compound; space group; case; method; theoretical band-gap energy [eV]; expt.
perovskite zinc metagermanate; Pnma; -; evGW@r²SCAN; 4.89; -
MoReS3Te; Pm; 2D sheet, 1 layer; HSE06+D3(BJ); 0.00; -
Ir8Rh; I4/mmm; (100) surface plane, 8.1 Å film; HISS; 0.00; -
ScTi2Ru3; P4/mmm; -; r²SCAN; 0.00; -
MgIn2Ga2; P4/mbm; (100) surface, 10.8 Å film; GGA-PBEsol; 0.00; -
Ru2Pd2SbAs; P-4m2; -; HSE06; 0.00; -
BaLa2Pt; R-3m; -; HSE06; 0.00; -
HfZrNb3MoN6; Amm2; -; r²SCAN; 0.00; -
Ca3Zn9In2Ga; Fmm2; -; GGA-PBEsol; 0.00; -
α-Sn; Fd-3m; -; HISS; 0.00; band gap 0.0 eV (α, 0 K)
AgZnAlSe3; P1; -; HSE06; 1.63; -
bismuth niobate; C2/c; (010) surface plane, 16.8 Å film; HISS+SOC; 3.95; bulk BiNbO4 (phase not stated): band gap 3.5 eV
SrTiF6; -; (110) film, about 9 Å thick (on the ordered crystal's own axes); HISS; 6.26; -
Co2NiSi3; P-3m1; (11-20) surface, 7.8 Å film; HSE06; 0.00; -
SrZnAsF; -; film with its surfaces parallel to the (100) planes, about 8 Å thick; r²SCAN; 1.47; -
TaNb6; I4/mmm; (100) surface, 4.9 Å film; HISS; 0.00; -
BaCaZnP2; Cmc21; (100) surface, 6.3 Å film; HSE06; 1.28; -
Y2ZnIn; Fm-3m; (110) surface plane, 12.8 Å film; TM; 0.00; -
Sn2Si3C4Ge; Imm2; (010) surface plane, 3.4 Å film; r²SCAN+SOC; 0.00; -
Ir2MgAl; P4/mmm; -; LDA; 0.00; -
Co2NiAl; I-4m2; (100) surface, 5.4 Å film; HSE06; 0.00; -
Nb2CuSi2; Immm; (100) surface plane, 5.5 Å film; HSE06; 0.00; -
KTiS2; R3m; (11-20) surface, 5.3 Å film; HSE06; 0.00; -
PtPdNi2; R3m; (11-20) surface plane, 8.0 Å film; HSE06; 0.00; -
TiV2WN2; Imm2; (100) surface plane, 7.9 Å film; r²SCAN; 0.00; -
Nb8Sn3AuC4; Imm2; -; GGA-PBEsol; 0.00; -
Co4Pt3Pd2Ni; P4/mmm; -; HSE06; 0.00; -
MnCuO2; I4122; -; LDA+U; 0.00; -
Mg2Ga2AlVS6Se2; Cm; -; rSCAN; 0.95; -
CoPd; P-6m2; (11-20) surface, 5.3 Å film; HSE06; 0.00; bulk Pd0.5Co0.5 (alloy): band gap 0 eV (metallic, no gap)
Cs3Au2Br; P4/mmm; -; r²SCAN; 2.05; -
ordered PtS0.5Se1.5; Cm; 2D sheet, 1 layer; HSEsol; 1.94; -